Calculated properties

OH/H-terminated AlN(10-10) (one OH on each top-layer Al, one H on each top-layer N), C atom (bonded to 3 H and In; one of 3 alike) of intact adsorbed InMe3, coverage 1.08 per nm² / HSE06 ΔSCF on r²SCAN+rVV10 geometries (remark: its lab check passed, but had no case like this; the surface is metastable, as it has a lower form) / binding energy Eb of the carbon 1s level with respect to the vacuum level of the surface without adsorbates (calibrated to one measured line): 287.94 eV
TaN (P-62m, #189), dissolved Li, rich limits set by the pure elements or spontaneous vacancies, ignoring other compounds / RPBE on r²SCAN geometries (remark: the same calculation in r2SCAN missed its lab check; may not be converged with the cell's size; this route is in doubt) / Ta-rich equilibrium activation enthalpy of diffusion via V_Ta, with its most stable site as the zero of energy: 6.47 eV / equilibrium Ea for Ta-vacancy-assisted diffusion from the ground-state site, N-rich: 4.51 eV
MgO, complex formed by a Li-for-Mg substitution and a Li-for-Mg substitution (Li_Mg–Li_Mg), charge -1, spin 1/2, about C2v symmetry, nucleus: O with 6 Mg at 2.10 to 2.17 Å, 2.78 Å from the atom with the most spin / HSE06 (remark: HSE06, which gave the structure, may spread the hole too far) / ¹⁷O principal hyperfine coupling constant (smallest in magnitude): 5.33 MHz / ¹⁷O HFC principal value Aii (second largest in magnitude): 5.36 MHz / ¹⁷O HFC principal value Aii (greatest in magnitude): -48.6 MHz / core spin-polarisation contribution to A_iso(¹⁷O): 15.2 MHz
pre-reaction complex of the gas-phase protolysis SiH3N(CH3)2 + CH3C(O)OH → SiH3OC(CH3)(O) + HN(CH3)2, singlet / PBE0-D3(BJ)//ωB97X-D3(BJ) (remark: not checked against measurements) / enthalpy at 298 K with respect to the infinitely separated reactants: -39.2 kJ mol⁻¹
SiH2I2(ad) → SiH2I(ad) + I(ad) on Ni/Si-terminated NiSi(111) precovered with PF3 at 2.6 × 10¹⁴ cm⁻², 1.16 nm² cell / rev-vdW-DF2 (remark: this method missed its lab check on clean surfaces' barriers; the layer rearranges into a higher form than its reference, and a lower one may exist) / Ea,rev (from separately adsorbed products): 2.07 eV
Ru (P63/mmc), ordered alloy with Li on 1 of 16 Ru sites, neutral Ru15Li cell of symmetry P-6m2, in tension along [0001], other stresses relaxed / r2SCAN (remark: run without spin, though a magnetic state lies lower at the highest stress) / ε_trans (⊥ load, ⊥ [2-1-10]) at ε_axial = +1%: -0.2 % / ε_trans (⊥ load, ⊥ [2-1-10]) at ε_axial = +2.5%: -0.6 % / ε_trans (⊥ load, ⊥ [2-1-10]) at ε_axial = +5%: -1.1 % / ε_trans (⊥ load, ⊥ [2-1-10]) at ε_axial = +7.5%: -1.5 % / ε_trans (⊥ load, ⊥ [2-1-10]) at ε_axial = +10%: -1.9 % / ε_trans (⊥ load, ⊥ [2-1-10]) at ε_axial = +12.5%: -2.3 %
BN (F-43m, #216), recoiling N atom, bonded to 4 B, 184-atom cell at 0 K, kicked along [0.17 -1 0.01], 48° from pointing at a bonded neighbour, on a line that passes 0.6 Å from the N atom 3.6 Å ahead / r²SCAN molecular dynamics (remark: not checked against measurements) / threshold displacement energy for any permanent damage: 28.4 eV / displacement threshold energy Ed for creating a Frenkel pair of any atom: 28.4 eV
amorphous oxide of In and Zn in the atomic ratio 1:5, Zn atom (bonded to 4 O; 3.87 Å from the defect) at interstitial H (charge -1; as a hydroxyl; nearest metals Zn at 2.5 Å, Zn at 2.5 Å, Zn at 2.6 Å, Zn at 2.7 Å and In at 2.9 Å) / r2SCAN (remark: such values missed their lab check; a learned potential made the glass; it may ionize in a larger cell; metals trap two of the electrons, and in HSE06 such forms are almost never as stable as charge +1; includes a lasting rearrangement of the glass) / zinc-67 quadrupolar coupling C_Q: -19.6 MHz / asymmetry parameter η of the electric field gradient tensor: 0.70
clean Ge(100)-p(2×2) surface with asymmetric dimers, Sn atom (bonded to 4 N) of intact adsorbed Sn(NMe2)4, coverage 0.78 per nm² / r²SCAN on r²SCAN+rVV10 geometries (remark: at best metastable, as a reacted form is lower; less sure, as electrons probably drifted into a level that the hole pulls down) / final-state Bader charge of Sn, including the core-hole charge: 1.85 e / extra electrons in the adsorbate's Bader volumes with the core hole relative to the ground state (overestimate of charge transfer): 0.81
GaN, Fe interstitial (Fe_i), charge +3, 5 unpaired electrons, no free-carrier scattering, 1e20 defects/cm³, averaged over directions / HSE06 (partly with r²SCAN force constants) + T-matrix and Boltzmann transport (remark: the same calculation in r2SCAN missed its lab check on dopants that give free carriers; the defect's scattering is probably a little low; leaves out scattering by the defect's spin or reorientation) / lattice thermal conductivity (LTC) at T = 200 K: 146 W/mK / lattice thermal conductivity (LTC) at T = 400 K: 74.7 W/mK / lattice thermal conductivity (LTC) at T = 600 K: 53.6 W/mK
beta-Ga2O3 (C2/m), K on Ga's site, on the Ga site with 6 O neighbours at a mean 2.00 Å, net spin 1 μB at charge -1 and 0 μB at charge -2 / r2SCAN (remark: one charge is never the lowest (negative U); this method missed its lab check) / (2-/-) defect level above the top of the valence band: 0.87 eV / (2-/-) defect level below the bottom of the conduction band: 2.16 eV
interstitial O in amorphous Ga-Zn oxide (Ga:Zn = 1:2), at a site where it rests at charge 0 as a peroxide ion, with O bonded to Zn at 1.97 Å, Ga at 2.21 Å, Zn at 2.24 Å, and O bonded to Zn at 1.93 Å, Zn at 2.00 Å / r2SCAN (remark: a learned potential made the glass; not checked against measurements, and a related check on crystals missed; a single hole may be bound too weakly; one site in one model; includes a lasting rearrangement of the glass; a lower form of another sort isn't counted; the holes would rather be in the valence band) / U_eff: -0.96 eV
α-cristobalite SiO2(101) with 4.9 single silanols per nm², band of the antisymmetric C-H stretch of CH3 bonded to O (4 modes per cell) at the reacting site after the step O-Hf(OMe)3* + H2O → O-Hf(OH)(OMe)2* + MeOH (earlier: Hf(OMe)4 monomer binds at O-H and loses OMe as MeOH), 1.6 nm² cell / rev-vdW-DF2 (remark: the product may have lower forms) / bond length averaged over the stretching bonds: 1.104 Å
amorphous In-Ga-Zn oxide (In:Ga:Zn = 10:1:1), O atom (bonded to 4 In; 3.87 Å from the defect) at an O vacancy holding one H (charge -1; as H on metal; the missing O was bonded to 4 In; nearest metals In at 2.0 Å, In at 2.5 Å, In at 2.5 Å, Ga at 2.7 Å and In at 3.2 Å) / r2SCAN (remark: such values missed their lab check; a learned potential made the glass; it may ionize in a larger cell; metals trap two of the electrons, and in HSE06 such forms are almost never as stable as charge +1; includes a lasting rearrangement of the glass) / NQCC C_Q for ¹⁷O: -3.84 MHz / asymmetry parameter η of the electric field gradient tensor: 0.67
4H-SiC, complex formed by an As-for-Si substitution and interstitial C (As_Si–C_i), in its lowest form at each charge / DD-r²SCAN (remark: the spin is unsure; the pair may not be bound; not checked against measurements) / P_min (q = +1, EF at VBM), lowest principal value of the elastic dipole tensor Pij (P > 0 for expansion): 14.0 eV / intermediate principal value of the elastic dipole tensor (positive = expansive) for charge state +1, Fermi level at the VBM: 15.9 eV / highest principal component of the elastic dipole tensor, P_max (charge state +1, Fermi level at the valence band maximum, positive for expansion of the host): 36.7 eV
silicon (100)-(2×1) surface with one OH group and one hydrogen atom per dimer and the groups lined up on one side of the row, band of the bend of SiH bonded to three Si (2 modes per cell) at the reacting site before the step O-H* + HfCl4 → O-HfCl3* + HCl, 1.2 nm² cell / rev-vdW-DF2 (remark: not checked against measurements) / infrared intensity I⊥ (per cell, field perpendicular to the surface plane): 0.9 km/mol